1. CsCl-type CsAu (space group Pm-3m): HSEsol theoretical lowest direct bandgap 1.67 eV
2. TaCaO2N (space group #26): BEEF-vdW theoretical lowest direct bandgap 2.03 eV [experiment: TaCaO2N (perovskite, Pnma): band gap 2.4 eV]